A neutral missing Mg atom (V$_{\mathrm{Mg}}$) in trigonal MgSiN$_{2}$ (P3m1) (36-atom simulation cell, with respect to the elemental phases) was studied in DFT (PBEsol), where its ΔE$_{f}$ equals 5.53 eV. Neutral Bi on the Cu site (Bi$_{\mathrm{Cu}}$) in hexagonal Cu$_{2}$SnBi (P$\bar{6}$m2) (32-atom simulation cell, with respect to the elemental phases) was studied in DFT (PBE) (remark: doubtful: it includes the strain energy of another functional's geometry), where its ΔE$_{f}$ equals 2.28 eV. Neutral Zn on the Al site (Zn$_{\mathrm{Al}}$) (site 2 of 2) in defect chalcopyrite ZnAl$_{2}$Se$_{4}$ (35-atom simulation cell, with respect to the elemental phases) was studied in DFT (PBE), where its ΔE$_{f}$ equals 1.77 eV. Within PET-OMat-S (machine-learned potential), neutral Si on the C site (Si$_{\mathrm{C}}$) (site 3 of 3) in monoclinic Si$_{2}$CGe (Cm) (24-atom simulation cell, with respect to the elemental phases) is found to have a ΔE$_{f}$ of 0.29 eV.